B2GP-PLYP-D3(BJ)//ωB97X-D3(BJ) run on gas-phase dissociative ionization e⁻ + MoCl4(OiPr) → MoCl4⁺ + OiPr + 2 e⁻ (remark: not checked against measurements) finished: thermodynamic threshold energy at 0 K = 11.34 eV
ωB97M-V//ωB97X-D3(BJ) run on the gas-phase dissociative ionization e⁻ + MoOF2 → MoF2⁺ + O + 2 e⁻ (remark: not checked against measurements; unsure, as CCSD(T) disagrees) finished: thermodynamic threshold energy at 0 K = 15.31 eV
B2GP-PLYP-D3(BJ)//ωB97X-D3(BJ) run on the gas-phase dissociative ionization e⁻ + FeOBr2 → FeOBr + Br⁺ + 2 e⁻ (remark: not checked against measurements; the double hybrid and the other functionals disagree; spin-contaminated) finished: thermodynamic threshold energy at 0 K = 12.44 eV
B2GP-PLYP-D3(BJ)//ωB97X-D3(BJ) run on dissociative electron attachment to gas-phase C4H2 forming CH⁻ and CHCC, parent molecule: butadiyne (remark: not checked against measurements) finished: thermodynamic threshold energy at 0 K = 7.70 eV
CCSD(T)//ωB97X-D3(BJ) run on the gas-phase ion-pair formation e⁻ + [GaH3]2 → GaH3⁺ (as loosely held pieces) + GaH3⁻ + e⁻ (remark: not checked against measurements) finished: thermodynamic threshold energy at 0 K = 11.03 eV
B2GP-PLYP-D3(BJ)//ωB97X-D3(BJ) run on gas-phase dissociative ionization e⁻ + CH2=C=O → CH2C⁺ + O + 2 e⁻, parent molecule: ketene (remark: this method's mean absolute error is over its lab check's limit) finished: thermodynamic threshold energy at 0 K = 18.58 eV
CCSD(T)//ωB97X-D3(BJ) run on gas-phase ion-pair formation e⁻ + BBr3(OMe2) → BBr3⁻ + Me2O⁺ + e⁻ (remark: not checked against measurements) finished: thermodynamic threshold energy at 0 K = 9.64 eV
ωB97M-V//ωB97X-D3(BJ) run on gas-phase dissociative electron attachment e⁻ + HfCp(OMe)3 → HfCp(OMe)2 + OCH3⁻ (remark: not checked against measurements) finished: thermodynamic threshold energy at 0 K = 3.39 eV
PBE0-D3(BJ)//ωB97X-D3(BJ) run on F⁺ fragment ion production via e⁻ + Si(CF3)F → Si(CF3) + F⁺ + 2e⁻ in the gas phase (remark: not checked against measurements) finished: thermodynamic threshold energy at 0 K = 23.47 eV
B2GP-PLYP-D3(BJ)//ωB97X-D3(BJ) run on gas-phase dissociative ionization e⁻ + SnMe2Br → SnMeBr + CH3⁺ + 2 e⁻ (remark: not checked against measurements) finished: thermodynamic threshold energy at 0 K = 11.06 eV
B2GP-PLYP-D3(BJ)//ωB97X-D3(BJ) run on gas-phase ion-pair formation e⁻ + ZnMe(OPh) → Zn(OPh)⁻ + CH3⁺ + e⁻ (remark: not checked against measurements) finished: thermodynamic threshold energy at 0 K = 10.70 eV
PBE0-D3(BJ)//ωB97X-D3(BJ) run on gas-phase dissociative electron attachment e⁻ + AlH2(SiMe3) → AlH2 + SiMe3⁻ (remark: not checked against measurements) finished: thermodynamic threshold energy at 0 K = 2.08 eV